Calculated properties

Formula & Space group & System & Method & Remark & Result \\
\hline
CaAl₄As₄Se & R3m, #160 & - & r2SCAN meta-GGA & - & average volume per atom 24.8 A^3/atom \\
Heusler TiPd₂In & - & - & r2SCAN-L & - & N(E) within ~0.2 eV of E_F 0.860 states/eV per atom; mean magnitude of the group velocity on the Fermi surface 3.132 10⁵ m/s \\
LuAt₃ & Cmcm, #63 & in the LaAt₃ lattice & HSE06+D3(BJ) & - & frequency of the lowest Γ-point optical mode (negative values denote imaginary frequencies) 18.71 cm⁻¹ \\
Al₇As₂Sb₅ & R3m, #160 & - & DFT-LDA & doubtful: it includes the strain energy of another functional's geometry & formation enthalpy -0.25 eV per atom \\